{"formula": "MgNaAs", "sg": "P4/nmm, no. 129", "case": "temperature: 300, mass of: Na, mass: 39.1", "xc": "Boltzmann equation in r2SCAN, with Na's mass set to 39.1", "off-diagonal share of the phonon thermal conductivity at 300 K from r2SCAN Boltzmann transport with one atomic species assigned a different mass [%]": 7, "four-phonon contribution to the total scattering rate of heat-carrying phonons at 300 K with one element's mass modified (BTE, r2SCAN) [%]": 20, "phonon MFP at 50% κ_L accumulation at 300 K from the r2SCAN BTE with the atomic mass of one element modified [nm]": 3.7, "lattice thermal conductivity along the a axis at 300 K from the Boltzmann transport equation in r2SCAN with the atomic mass of one element changed [W m⁻¹ K⁻¹]": 2.34, "b-axis lattice thermal conductivity at 300 K (BTE, r2SCAN) with the atomic mass of one element changed [W m⁻¹ K⁻¹]": 2.34, "c-axis lattice thermal conductivity at 300 K from the Boltzmann transport equation in r2SCAN with the atomic mass of one element altered [W m⁻¹ K⁻¹]": 1.14}